Calculated properties

Crystal	Symmetry	Method	Result
Tl2PbNpCl8	P2/m	r2SCAN+U	average Bader volume of Tl 33.7 Å3; average Bader volume of Pb 25.8 Å3; average Bader volume of Np 18.5 Å3; average Bader volume of Cl 34.9 Å3
Ba3LaNb3O12	R3m, No. 160	DFT-r2SCAN	average Bader volume of Ba 20.8 Å3; average Bader volume of La 19.6 Å3; average Bader volume of Nb 9.0 Å3; average Bader volume of O 12.9 Å3
Na3InCl6	P-31c, No. 163	r2SCAN+rVV10	average Bader volume of Na 9.3 Å3; average Bader volume of In 13.5 Å3; average Bader volume of Cl 34.0 Å3
C7H12N2O3	P-1, No. 2	r2SCAN+rVV10	average Bader volume of C 8.6 Å3; average Bader volume of H 5.3 Å3; average Bader volume of O 16.8 Å3; average Bader volume of N 11.2 Å3
BaCaGa2Si2	P63/mmc, No. 194	DFT-r2SCAN	average Bader volume of Ba 28.5 Å3; average Bader volume of Ca 14.4 Å3; average Bader volume of Ga 23.3 Å3; average Bader volume of Si 27.2 Å3
Sc2RuIrGa4	Amm2, No. 38	DFT-r2SCAN	average Bader volume of Sc 11.3 Å3; average Bader volume of Ru 21.6 Å3; average Bader volume of Ir 24.1 Å3; average Bader volume of Ga 16.2 Å3
TiPd2Pt	P4/mmm	DFT-r2SCAN	average Bader volume of Ti 9.3 Å3; average Bader volume of Pd 15.7 Å3; average Bader volume of Pt 18.6 Å3
TlNiRhCl6	P312	r2SCAN+U+rVV10	average Bader volume of Tl 33.0 Å3; average Bader volume of Ni 10.1 Å3; average Bader volume of Rh 13.2 Å3; average Bader volume of Cl 27.3 Å3